Crystal; Symmetry; Case; Functional; Remark; Common logarithm of the equilibrium N-to-host atom ratio in solid solution at 100 °C; Common logarithm of the equilibrium N-to-host atom ratio in solid solution at 400 °C; Common logarithm of the equilibrium N-to-host atom ratio in solid solution at 800 °C
Os; P63/mmc; interstitial N, under 1 bar each of NH3 and H2, if no compound forms; r2SCAN+rVV10 on rescaled r2SCAN geometries; the same calculation in r2SCAN missed its lab check on heats of solution; -51.6; -28.1; -17.0